Calculated properties

K2SnHfTe2Se2 (P2/m) by r²SCAN => cell volume per atom 31.6 Å³/atom